Simulation summary

BaBiO6Rh (11-20) surface (P312, No. 149), slab thickness = 10.8 Å / r2SCAN / conduction band minimum below the vacuum level: 5.80 eV
silver antimony disulfide (100) surface (Pnma, No. 62), slab thickness = 6.2 Å / PBEsol / conduction band minimum below the vacuum level: 5.04 eV